We ran r2SCAN with a full core hole on an O atom (neighbours Ga at 1.85 Å (which has 4 O), In at 2.09 Å (5 O), In at 2.23 Å (5 O); 2.83 Å from the defect) at an O vacancy (charge +2; the missing O was bonded to 3 In and 1 Ga; nearest metals In at 2.2 Å, Ga at 2.2 Å, In at 2.4 Å, In at 2.9 Å and Zn at 3.5 Å) in amorphous-phase InGaZnO4 (remark: such values missed their lab check; a learned potential made the glass) and found that its change in oxygen K-edge X-ray absorption onset energy from that of the same atom without the defect is -0.10 eV and its shift in the center of gravity of the O K-edge absorption relative to the same atom without the defect is 0.19 eV.